Q: What does RPBE//r2SCAN+rVV10 give for the reaction OH(surface) + 1/2 Br2(g) → Br(surface) + 1/2 O2(g) + 1/2 H2(g) on hydroxylated monoclinic HfO2(001) surface bearing 7.6 bridging OH/nm², after 7.6 OH/nm² were substituted by Br (A = 1.05 nm² per surface cell) (remark: not checked against measurements)?
A: The mean reaction energy (from zero up to this coverage) is 2.25 eV.

Task: estimate the LAK on r2SCAN geometries result for a Zn atom (with a share of the trapped electrons; neighbours O at 2.05, 2.14 and 2.14 Å; nearest metal Ga at 2.46 Å; 2.31 Å from the defect) at interstitial H (charge -1; as a hydroxyl; nearest metals Ga at 2.3 Å, Zn at 2.3 Å, Zn at 2.4 Å, Zn at 2.6 Å and Zn at 2.7 Å) in amorphous Ga-Zn oxide (Ga:Zn = 1:2) (remark: such values missed their lab check; a learned potential made the glass; metals trap two of the electrons, and in HSE06 such forms are almost never as stable as charge +1; includes a lasting rearrangement of the glass).
Answer: quadrupole coupling C_Q of ⁶⁷Zn -26.9 MHz and field-gradient asymmetry η 0.55

Task: estimate the r2SCAN+rVV10//rev-vdW-DF2 result for Ru(CO)2 adsorbed on Ru(10-11) (remark: the same calculation in rev-vdW-DF2 missed its lab check).
Answer: formation energy (against Ru(s), CH4(g), H2O(g) and H2(g)) 2.24 eV

Q: What does scalar-relativistic ωB97M-V give for an isolated Rh⁰–Xe⁰ atom pair (lowest state found, referenced to the free atoms) (remark: not checked against measurements)?
A: The interaction energy (1.4 Å apart) is 48.20 eV, the interaction energy (1.5 Å apart) is 31.26 eV, the interaction energy (1.6 Å apart) is 20.23 eV, the interaction energy (1.8 Å apart) is 8.084 eV, the interaction energy (2 Å apart) is 2.578 eV and the interaction energy (2.2 Å apart) is 0.351 eV.

Q: What does r2SCAN+rVV10 give for isolated Co atom on free-standing monolayer h-BN with a four-atom hole (one N and its 3 neighbours) passivated by one H on each of its 6 rim atoms (at its adsorption site) (remark: this method missed its lab check)?
A: The distance from the sheet's mid-plane is 1.76 Å.

Q: What does DFT-r2SCAN give for defect-free O site near the all-amorphous interface of SiO2 on InGaZnO4 (6.4 Å into the amorphous InGaZnO4 from interface 1, total charge +1, reaction: O-H → H on another O, sought towards the channel's middle) (remark: one path at one site in one model; not checked against measurements)?
A: The reverse barrier is 0.30 eV.

Q: What does DFT (LDA) give for perovskite SrHfO3 with 2 Al for Hf and 1 O vacancy in 8 formula units (lowest arrangement found, stress-free, space group Amm2, pseudocubic axes a ≤ b ≤ c, single domain at 0 K and fixed strain) (remark: the same calculation in r2SCAN+rVV10 missed its lab check)?
A: The mean static permittivity is 26.2, the static permittivity along a is 24.9, the static permittivity along b is 24.9 and the static permittivity along c is 28.7.

Task: estimate the DFT-r2SCAN result for a Si-on-N antisite defect in β-Si3N4 (most stable geometry for each charge state) (remark: its two charges lie on unlike sites or axes; not checked against measurements).
Answer: transition level above valence band (+1/-1) 2.57 eV, pressure coefficient of the transition level's height above the valence band (+1/-1) -11 meV/GPa and pressure coefficient of the transition level's depth below the conduction band (+1/-1) 25 meV/GPa

Q: What does PBE0-D3(BJ)/SMD//B3LYP-D4 give for the Ge–Ge bond-breaking reaction between water and Ge(SiH3)2(OH)-GeH3 (a cluster representing SiGe) under aqueous conditions (associative pathway in pure water, 3 extra explicit H2O) (remark: this method missed its lab check; ωB97M-V's barriers for Ge and SiGe are far above those from measured etch rates)?
A: The Gibbs energy barrier at 25 °C (largest rise from the reactants or any minimum reached first) is 141.4 kJ/mol and the log10 of the Eyring rate per bond in s⁻¹ (25 °C, in pure water) is -12.0.

Task: estimate the RPBE//rev-vdW-DF2 result for the reaction Mo(PhEt)2(g) + 1/4 (CH3)3CNH2(g) → Mo(s) + 11/2 CH3CCH(g) + 1/4 CH3CN(g) (PhEt: ethylbenzene) (remark: this method missed its lab check, putting depositions too far uphill).
Answer: electronic reaction energy 8.56 eV, reaction free energy with each gas at 1 bar (200 °C) 3.83 eV, reaction free energy with each gas at 1 bar (300 °C) 2.95 eV and reaction free energy with each gas at 1 bar (400 °C) 2.08 eV

Task: estimate the optB88-vdW//rev-vdW-DF2 result for adsorbed CH3F on the Ni-terminated (100) surface of δ-Ni2Si (axis convention b < a < c) (remark: the same calculation in rev-vdW-DF2 missed its lab check on binding energies).
Answer: harmonic free energy of adsorption at 10 Pa (200 °C) 0.64 eV, harmonic free energy of adsorption at 10 Pa (300 °C) 0.84 eV and harmonic free energy of adsorption at 10 Pa (400 °C) 1.04 eV

Task: estimate the RPBE ΔSCF on r2SCAN+rVV10 geometries result for a surface O atom (bonded to Ir, and to Si of the adsorbate; 0.8 Å above the adsorbate-free surface's top heavy atom) beside reacted SiH2 (split into SiH (on Ir and O) and H (on Ir)) on p(2×2)-O/Ir(111) (0.25 ML, fcc hollow) (surface concentration Γ = 0.98 nm⁻²) (remark: its lab check passed, but had no case like this; other products may be lower).
Answer: core-level O 1s binding energy (from the Fermi level, calibrated to one measured line) 529.11 eV